Calculations on a substitutional tin impurity at the lanthanum site in rhombohedral LaAlO3 (space group #167) with HSE06 yield a distance from the Sn atom to its nearest neighbour, O (charge +1) of 2.12 Å, a displacement of the Sn atom from the lattice site (charge +1) of 0.55 Å, a distance from the Sn atom to its nearest neighbour, O (charge -1) of 2.55 Å and a displacement of the Sn atom from the lattice site (charge -1) of 0.03 Å.

With HSE06, we obtain for a substitutional tin impurity at the yttrium site in yttrium aluminum garnet (Y3Al5O12) a distance from the Sn atom to its nearest neighbour, O (charge +1) of 2.15 Å and a displacement of the Sn atom from the lattice site (charge +1) of 0.00 Å.

Calculations on a substitutional tin impurity at the lithium site in rhombohedral LiNbO3 (space group #161) with HSE06 (remark: this charge state isn't settled) yield a distance from the Sn atom to its nearest neighbour, O (charge +3) of 2.02 Å, a displacement of the Sn atom from the lattice site (charge +3) of 0.04 Å, a distance from the Sn atom to its nearest neighbour, O (charge +1) of 2.28 Å and a displacement of the Sn atom from the lattice site (charge +1) of 0.30 Å.